DFT results

Formula; System; Theory; Remark; Result
densified amorphous SiO2; one Ar atom, at one cell's bottleneck, in a ring of 8 Si and 8 O atoms, centred 1.71 Å from the nearest atom of the undisturbed glass, closest contact Ar to O 2.52 Å; transition-state theory on r2SCAN+rVV10; "not checked against measurements; the glass is a bond-switching model; uncertain by an order of magnitude or more; a real film may be far more permeable"; "log10 of the permeability in mol/(m s Pa) (that cell's, dilute gas, 25 °C) -48.9; log10 of the permeability in mol/(m s Pa) (that cell's, dilute gas, 200 °C) -36.1; log10 of the permeability in mol/(m s Pa) (that cell's, dilute gas, 400 °C) -29.6; log10 of the permeability in mol/(m s Pa) (that cell's, dilute gas, 900 °C) -23.1"
amorphous SiOCN network in which 11% of the atoms are hydrogen (simulation cell Si40O40N18C10H14); one He atom; transition-state theory on PBE0-D3(BJ) on r2SCAN+rVV10 geometries; "not checked against measurements; the glass is a bond-switching model; uncertain by an order of magnitude or more; a real film may be far more permeable"; "log10 of the permeability in mol/(m s Pa) (dilute gas, 25 °C, median over 5 cells) -16.4; log10 of the permeability in mol/(m s Pa) (dilute gas, 200 °C, median over 5 cells) -15.2; log10 of the permeability in mol/(m s Pa) (dilute gas, 400 °C, median over 5 cells) -14.5"
Si28B6P4O75 glass (a borophosphosilicate with Si, B and P in the atomic proportions 14:3:2); one NH3 molecule, at one cell's bottleneck, in a ring of 5 Si, 1 B, 1 P and 7 O atoms, centred 2.14 Å from the nearest atom of the undisturbed glass, closest contact H to O 2.12 Å; transition-state theory on r2SCAN+rVV10; "not checked against measurements; the glass is a bond-switching model; may hold only below about 10^-1 Pa; a lower path may be missing; uncertain by an order of magnitude or more; a real film may be far more permeable"; log10 of the permeability in mol/(m s Pa) (that cell's, dilute gas, 25 °C) -22.3
amorphous SiO2 with one OH group per six Si atoms (Si36O75H6 model); one Kr atom, at one cell's bottleneck, in a ring of 9 Si and 9 O atoms, centred 2.09 Å from the nearest atom of the undisturbed glass, closest contact Kr to O 2.74 Å; transition-state theory on r2SCAN+rVV10; "not checked against measurements; the glass is a bond-switching model; may hold only below about 10^5 Pa; uncertain by an order of magnitude or more; a real film may be far more permeable"; log10 of the permeability in mol/(m s Pa) (that cell's, dilute gas, 25 °C) -45.2
organosilicate glass (SiCOH) with two methyl groups to three Si (modelled as Si27C18O45H54); one HCl molecule; transition-state theory on rev-vdW-DF2 on r2SCAN+rVV10 geometries; "not checked against measurements; the glass is a bond-switching model; may hold only below about 10^5 Pa; uncertain by an order of magnitude or more; a real film may be far more permeable; in some cells one of the path's saddles is unconfirmed, so the barrier may be too low, or a lower path may be missing, or the top is approximate, as no saddle converged, or what the saddle joins is unconfirmed"; log10 of the permeability in mol/(m s Pa) (dilute gas, 25 °C, median over 5 cells) -17.8
amorphous carbon-doped silicon oxide (SiCOH) with a methyl/Si molar ratio of one third (represented by Si30C10O55H30); one Cl2 molecule; transition-state theory on rev-vdW-DF2 on r2SCAN+rVV10 geometries; "not checked against measurements; the glass is a bond-switching model; may hold only below about 10^4 Pa; uncertain by an order of magnitude or more; a real film may be far more permeable; in some cells a lower path may be missing, or the top is approximate, as no saddle converged"; log10 of the permeability in mol/(m s Pa) (dilute gas, 25 °C, median over 5 cells) -25.2
hybrid organosilica glass (SiCOH) with CH2 substituted for one in four bridging oxygens (simulation cell Si32C16O48H32); one HCl molecule, at one cell's bottleneck, centred 2.03 Å from the nearest atom of the undisturbed glass, closest contact H to O 1.89 Å; transition-state theory on r2SCAN+rVV10; "not checked against measurements; the glass is a bond-switching model; may hold only below about 10^4 Pa; what the saddle joins is unconfirmed; the barrier is only a lower bound for its path; uncertain by an order of magnitude or more; a real film may be far more permeable"; log10 of the permeability in mol/(m s Pa) (that cell's, dilute gas, 25 °C) -19.7
hydrogenated amorphous carbon (a-C:H, 36 at.% H, C96H54 cell); one NH3 molecule, at one cell's bottleneck, in a ring of 27 C atoms, centred 1.45 Å from the nearest atom of the undisturbed glass, closest contact H to H 1.68 Å; transition-state theory on r2SCAN+rVV10; "not checked against measurements; the glass is a bond-switching model; for the intact gas, which may also react with the glass; uncertain by an order of magnitude or more; a real film may be far more permeable"; "log10 of the permeability in mol/(m s Pa) (that cell's, dilute gas, 200 °C) -32.8; log10 of the permeability in mol/(m s Pa) (that cell's, dilute gas, 400 °C) -27.6"
amorphous SiBCN network in which 8% of the atoms are hydrogen (simulation cell Si28B24N54C8H10); one H2 molecule, at one cell's bottleneck, in a ring of 4 Si, 3 B and 7 N atoms, centred 1.89 Å from the nearest atom of the undisturbed glass, closest contact H to N 1.93 Å; transition-state theory on r2SCAN+rVV10; "not checked against measurements; the glass is a bond-switching model; for the intact gas, which may also react with the glass; uncertain by an order of magnitude or more; a real film may be far more permeable"; "log10 of the permeability in mol/(m s Pa) (that cell's, dilute gas, 25 °C) -36.2; log10 of the permeability in mol/(m s Pa) (that cell's, dilute gas, 200 °C) -27.9; log10 of the permeability in mol/(m s Pa) (that cell's, dilute gas, 400 °C) -23.6"
non-crystalline Ga2O3; one He atom, at one cell's bottleneck, in a ring of 4 Ga and 4 O atoms, centred 1.83 Å from the nearest atom of the undisturbed glass, closest contact He to O 2.00 Å; transition-state theory on r2SCAN+rVV10; "not checked against measurements; a learned potential made the glass; uncertain by an order of magnitude or more; a real film may be far more permeable"; "log10 of the permeability in mol/(m s Pa) (that cell's, dilute gas, 25 °C) -37.5; log10 of the permeability in mol/(m s Pa) (that cell's, dilute gas, 200 °C) -28.6; log10 of the permeability in mol/(m s Pa) (that cell's, dilute gas, 400 °C) -24.2"
Si40C44H60 model of a-SiC:H at 42 at% H; one CO molecule, at one cell's bottleneck, in a ring of 9 Si and 9 C atoms, centred 1.53 Å from the nearest atom of the undisturbed glass, closest contact C to H 1.86 Å; transition-state theory on r2SCAN+rVV10; "not checked against measurements; the glass is a bond-switching model; for the intact gas, which may also react with the glass; a lower path may be missing; uncertain by an order of magnitude or more; a real film may be far more permeable"; "log10 of the permeability in mol/(m s Pa) (that cell's, dilute gas, 25 °C) -48.3; log10 of the permeability in mol/(m s Pa) (that cell's, dilute gas, 200 °C) -36.3; log10 of the permeability in mol/(m s Pa) (that cell's, dilute gas, 400 °C) -30.2"
fluorine-doped silicate glass (SiOF) with 7 at% F (Si36F8O68 supercell); one N2 molecule, at one cell's bottleneck, in a ring of 9 Si and 9 O atoms, centred 1.68 Å from the nearest atom of the undisturbed glass, closest contact N to F 2.48 Å; transition-state theory on r2SCAN+rVV10; "not checked against measurements; the glass is a bond-switching model; uncertain by an order of magnitude or more; a real film may be far more permeable"; "log10 of the permeability in mol/(m s Pa) (that cell's, dilute gas, 25 °C) -31.4; log10 of the permeability in mol/(m s Pa) (that cell's, dilute gas, 200 °C) -25.4; log10 of the permeability in mol/(m s Pa) (that cell's, dilute gas, 400 °C) -22.3; log10 of the permeability in mol/(m s Pa) (that cell's, dilute gas, 900 °C) -19.0"
a-SiCN:H with 39 at.% H (modeled as Si36N22C28H54); one Ar atom; transition-state theory on rev-vdW-DF2 on r2SCAN+rVV10 geometries; "not checked against measurements; the glass is a bond-switching model; uncertain by an order of magnitude or more; a real film may be far more permeable; in some cells the top is approximate, as no saddle converged"; "log10 of the permeability in mol/(m s Pa) (dilute gas, 25 °C, median over 5 cells) -26.3; log10 of the permeability in mol/(m s Pa) (dilute gas, 200 °C, median over 5 cells) -21.8; log10 of the permeability in mol/(m s Pa) (dilute gas, 400 °C, median over 5 cells) -19.5"
non-crystalline HfO2; one Ar atom, at one cell's bottleneck, in a ring of 5 Hf and 5 O atoms, centred 1.59 Å from the nearest atom of the undisturbed glass, closest contact Ar to O 2.48 Å; transition-state theory on r2SCAN+rVV10; "not checked against measurements; a learned potential made the glass; bonds of the glass change; a lower path may be missing; uncertain by an order of magnitude or more; a real film may be far more permeable"; "log10 of the permeability in mol/(m s Pa) (that cell's, dilute gas, 25 °C) -104.9; log10 of the permeability in mol/(m s Pa) (that cell's, dilute gas, 200 °C) -71.3; log10 of the permeability in mol/(m s Pa) (that cell's, dilute gas, 400 °C) -54.3"
a-SiCN:H with 21 at.% H (modeled as Si46N32C26H28); one NH3 molecule; transition-state theory on r2SCAN on r2SCAN+rVV10 geometries; "not checked against measurements; the glass is a bond-switching model; may hold only below about 10^0 Pa; for the intact gas, which may also react with the glass; uncertain by an order of magnitude or more; a real film may be far more permeable; in some cells one of the path's saddles is unconfirmed, so the barrier may be too low, or a lower path may be missing, or counted from a lower form of the glass"; log10 of the permeability in mol/(m s Pa) (dilute gas, 25 °C, median over 5 cells) -54.0
SiCO glass without hydrogen (carbon content 9 at.%, represented by Si42C10O64); one N2 molecule, at one cell's bottleneck, in a ring of 9 Si and 9 O atoms, centred 2.44 Å from the nearest atom of the undisturbed glass, closest contact N to O 2.56 Å; transition-state theory on r2SCAN+rVV10; "not checked against measurements; the glass is a bond-switching model; for the intact gas, which may also react with the glass; uncertain by an order of magnitude or more; a real film may be far more permeable"; "log10 of the permeability in mol/(m s Pa) (that cell's, dilute gas, 25 °C) -21.1; log10 of the permeability in mol/(m s Pa) (that cell's, dilute gas, 200 °C) -18.8; log10 of the permeability in mol/(m s Pa) (that cell's, dilute gas, 400 °C) -17.6; log10 of the permeability in mol/(m s Pa) (that cell's, dilute gas, 900 °C) -16.3"
x = 1.5 composition of a-SiOₓ modeled by Si44O66; one H2O molecule, at one cell's bottleneck, in a ring of 8 Si and 6 O atoms, centred 2.11 Å from the nearest atom of the undisturbed glass, closest contact H to O 1.64 Å; transition-state theory on r2SCAN+rVV10; "not checked against measurements; the glass is a bond-switching model; uncertain by an order of magnitude or more; a real film may be far more permeable"; "log10 of the permeability in mol/(m s Pa) (that cell's, dilute gas, 200 °C) -21.8; log10 of the permeability in mol/(m s Pa) (that cell's, dilute gas, 400 °C) -20.0; log10 of the permeability in mol/(m s Pa) (that cell's, dilute gas, 900 °C) -18.1"
silicon-rich amorphous SiN:H containing 13 at.% hydrogen (modeled as Si52N56H16); one H2O molecule; transition-state theory on rev-vdW-DF2 on r2SCAN+rVV10 geometries; "not checked against measurements; the glass is a bond-switching model; may hold only below about 10^4 Pa; for the intact gas, which may also react with the glass; may be too low, as a cell with no path isn't counted; uncertain by an order of magnitude or more; a real film may be far more permeable"; log10 of the permeability in mol/(m s Pa) (dilute gas, 25 °C, median from one cell) -88.0
non-crystalline Si2N2O; one H2 molecule; transition-state theory on PBE0-D3(BJ) on r2SCAN+rVV10 geometries; "not checked against measurements; a learned potential made the glass; uncertain by an order of magnitude or more; a real film may be far more permeable"; "log10 of the permeability in mol/(m s Pa) (dilute gas, 25 °C, median over 5 cells) -33.5; log10 of the permeability in mol/(m s Pa) (dilute gas, 200 °C, median over 5 cells) -26.1; log10 of the permeability in mol/(m s Pa) (dilute gas, 400 °C, median over 5 cells) -22.4; log10 of the permeability in mol/(m s Pa) (dilute gas, 900 °C, median over 5 cells) -18.6"
amorphous Si4O5N2; one Xe atom; transition-state theory on PBE0-D3(BJ) on r2SCAN+rVV10 geometries; "not checked against measurements; a learned potential made the glass; uncertain by an order of magnitude or more; a real film may be far more permeable"; "log10 of the permeability in mol/(m s Pa) (dilute gas, 25 °C, median over 5 cells) -89.8; log10 of the permeability in mol/(m s Pa) (dilute gas, 200 °C, median over 5 cells) -61.9; log10 of the permeability in mol/(m s Pa) (dilute gas, 400 °C, median over 5 cells) -47.8; log10 of the permeability in mol/(m s Pa) (dilute gas, 900 °C, median over 5 cells) -33.5"
Si44N62H26 model of a-SiN:H with 20% hydrogen content; one H2O molecule; transition-state theory on PBE0-D3(BJ) on r2SCAN+rVV10 geometries; "not checked against measurements; the glass is a bond-switching model; may hold only below about 10^1 Pa; for the intact gas, which may also react with the glass; may be too low, as a cell with no path isn't counted; uncertain by an order of magnitude or more; a real film may be far more permeable; in some cells the gas reacts beyond the saddle"; log10 of the permeability in mol/(m s Pa) (dilute gas, 25 °C, median over 4 cells) -38.5
amorphous Al2SiO5; one He atom, at one cell's bottleneck, in a ring of 4 Al, 2 Si and 6 O atoms, centred 1.73 Å from the nearest atom of the undisturbed glass, closest contact He to O 2.11 Å; transition-state theory on r2SCAN+rVV10; "not checked against measurements; a learned potential made the glass; uncertain by an order of magnitude or more; a real film may be far more permeable"; "log10 of the permeability in mol/(m s Pa) (that cell's, dilute gas, 25 °C) -30.0; log10 of the permeability in mol/(m s Pa) (that cell's, dilute gas, 200 °C) -23.8; log10 of the permeability in mol/(m s Pa) (that cell's, dilute gas, 400 °C) -20.7; log10 of the permeability in mol/(m s Pa) (that cell's, dilute gas, 900 °C) -17.5"
P-doped silica glass (PSG, atomic P/Si = 1/8, Si32P4O74 supercell); one NH3 molecule, at one cell's bottleneck, in a ring of 11 Si, 1 P and 12 O atoms, centred 1.79 Å from the nearest atom of the undisturbed glass, closest contact N to Si 1.94 Å; transition-state theory on r2SCAN+rVV10; "not checked against measurements; the glass is a bond-switching model; may hold only below about 10^3 Pa; uncertain by an order of magnitude or more; a real film may be far more permeable"; log10 of the permeability in mol/(m s Pa) (that cell's, dilute gas, 25 °C) -19.7
non-crystalline Al2O3; one H2O molecule; transition-state theory on PBE0-D3(BJ) on r2SCAN+rVV10 geometries; "not checked against measurements; a learned potential made the glass; may hold only below about 10^-6 Pa; for the intact gas, which may also react with the glass; may be too low, as a cell with no path isn't counted; uncertain by an order of magnitude or more; a real film may be far more permeable; in some cells the gas reacts beyond the saddle, or a lower path may be missing"; log10 of the permeability in mol/(m s Pa) (dilute gas, 25 °C, median from one cell) -52.5